Simulation summary

Crystal & System & Method & Remark & log10 k$_{r}$ (s⁻¹, ZPE-corrected, T = 125 °C) & log10 k$_{r}$ (s⁻¹, ZPE-corrected, T = 400 °C) \\
\hline
Si dangling bond with three O back bonds near the interface of SiO$_{2}$ on 4H-SiC{0001} polar faces & 4.6 Å into the amorphous SiO2 from interface 1, the Si face, (0001), of 4H-SiC against SiO2, total charge 0, reaction: Si• + HF → Si-F + H & r2SCAN+rVV10 + transition-state theory with a kT/h prefactor & one path at one site in one model; the released atom ends up bonded, not free; an end point may not be fully relaxed; more than one step, with one saddle converged; not checked against measurements & -38.0 & -17.0 \\